DFT results

tetragonal Au2PdNb (P4/mmm) / r2SCAN / small-sphere absorption in water over the 400–700 nm range: 13 μm²/μm³ / small-sphere absorption in water over the 700–1350 nm range: 3.7 μm²/μm³
tetragonal Sn2GaCa (P4/mmm) / r2SCAN / small-sphere absorption in water over the 400–700 nm range: 8.4 μm²/μm³ / small-sphere absorption in water over the 700–1350 nm range: 2.6 μm²/μm³
TaV5W6 (Immm) / r2SCAN / small-sphere absorption in water over the 400–700 nm range: 11 μm²/μm³ / small-sphere absorption in water over the 700–1350 nm range: 4.8 μm²/μm³
orthorhombic Al16Pt9La2 (Immm) / r2SCAN / small-sphere absorption in water over the 400–700 nm range: 18 μm²/μm³ / small-sphere absorption in water over the 700–1350 nm range: 5.8 μm²/μm³
Ti3Pd2Zn (P4mm) / r2SCAN / small-sphere absorption in water over the 400–700 nm range: 16 μm²/μm³ / small-sphere absorption in water over the 700–1350 nm range: 5.2 μm²/μm³
tetragonal In2PdSrGe (I4mm) / r2SCAN / small-sphere absorption in water over the 400–700 nm range: 14 μm²/μm³ / small-sphere absorption in water over the 700–1350 nm range: 6.9 μm²/μm³
La3Pt3Zn (Cmcm) / r2SCAN / small-sphere absorption in water over the 400–700 nm range: 22 μm²/μm³ / small-sphere absorption in water over the 700–1350 nm range: 4.9 μm²/μm³
tetragonal RhZr2Ge2 (P4/mbm) / r2SCAN / small-sphere absorption in water over the 400–700 nm range: 11 μm²/μm³ / small-sphere absorption in water over the 700–1350 nm range: 4.0 μm²/μm³
tetragonal AgPdBaSb2 (I-4m2) / r2SCAN+rVV10 / small-sphere absorption in water over the 400–700 nm range: 19 μm²/μm³ / small-sphere absorption in water over the 700–1350 nm range: 8.4 μm²/μm³
tetragonal PtSr2SbN (P4/mmm) / r2SCAN+rVV10 / small-sphere absorption in water over the 400–700 nm range: 21 μm²/μm³ / small-sphere absorption in water over the 700–1350 nm range: 3.1 μm²/μm³
cubic ZnMn4Mo (F-43m) / r2SCAN / small-sphere absorption in water over the 400–700 nm range: 10 μm²/μm³ / small-sphere absorption in water over the 700–1350 nm range: 2.8 μm²/μm³
tetragonal Al2Cu2Zr (P4/nmm) / r2SCAN / small-sphere absorption in water over the 400–700 nm range: 15 μm²/μm³ / small-sphere absorption in water over the 700–1350 nm range: 7.9 μm²/μm³
tetragonal Zn2Pd5MgCa2 (P4/mbm) / r2SCAN / small-sphere absorption in water over the 400–700 nm range: 25 μm²/μm³ / small-sphere absorption in water over the 700–1350 nm range: 5.1 μm²/μm³
cubic In2Ba6NF (Fm-3m) / r2SCAN+rVV10 / small-sphere absorption in water over the 400–700 nm range: 25 μm²/μm³ / small-sphere absorption in water over the 700–1350 nm range: 10 μm²/μm³
monoclinic Hf4CO (P21/c) / r2SCAN / small-sphere absorption in water over the 400–700 nm range: 17 μm²/μm³ / small-sphere absorption in water over the 700–1350 nm range: 6.5 μm²/μm³
LaMg3Pt2 (Immm) / r2SCAN / small-sphere absorption in water over the 400–700 nm range: 24 μm²/μm³ / small-sphere absorption in water over the 700–1350 nm range: 4.3 μm²/μm³
Ba3(CN2)2 (Immm) / r2SCAN / small-sphere absorption in water over the 400–700 nm range: 27 μm²/μm³ / small-sphere absorption in water over the 700–1350 nm range: 19 μm²/μm³
TiMo3B4 (Amm2) / r2SCAN / small-sphere absorption in water over the 400–700 nm range: 14 μm²/μm³ / small-sphere absorption in water over the 700–1350 nm range: 4.8 μm²/μm³
orthorhombic PtNbTa6 (Amm2) / r2SCAN / small-sphere absorption in water over the 400–700 nm range: 14 μm²/μm³ / small-sphere absorption in water over the 700–1350 nm range: 3.0 μm²/μm³
Ba4CuZn (P4/mmm) / r2SCAN+rVV10 / small-sphere absorption in water over the 400–700 nm range: 35 μm²/μm³ / small-sphere absorption in water over the 700–1350 nm range: 7.8 μm²/μm³
hexagonal Sn4Rh6Sc (P-6m2) / r2SCAN / small-sphere absorption in water over the 400–700 nm range: 17 μm²/μm³ / small-sphere absorption in water over the 700–1350 nm range: 4.8 μm²/μm³
Sm4Co3Ga16 (P4/mmm) / r2SCAN / small-sphere absorption in water over the 400–700 nm range: 9.6 μm²/μm³ / small-sphere absorption in water over the 700–1350 nm range: 3.4 μm²/μm³
LiPt2CdH (P4/mmm) / r2SCAN / small-sphere absorption in water over the 400–700 nm range: 21 μm²/μm³ / small-sphere absorption in water over the 700–1350 nm range: 9.0 μm²/μm³
D03 Mg3Y / r2SCAN / small-sphere absorption in water over the 400–700 nm range: 17 μm²/μm³ / small-sphere absorption in water over the 700–1350 nm range: 4.8 μm²/μm³